Computed values

## Si0.5Ge0.5(100), with OH on each dimer's Si and H on its Ge, on alternate sides of the row, after replacing 0.8 OH per nm² by F, reaction OH(surface) + HF(g) → F(surface) + H2O(g), 1.23 nm² surface cell
HSE06//r²SCAN+rVV10 results
remark: r2SCAN+rVV10 missed its lab check on metals; one random arrangement of the alloy
mean reaction energy between zero coverage and this coverage: -0.41 eV

## the gas-phase dissociation LuCl3 → LuCl2 + Cl
PBE0-D3(BJ)//ωB97X-D3(BJ) results
remark: not checked against measurements
BDE(0 K): 5.10 eV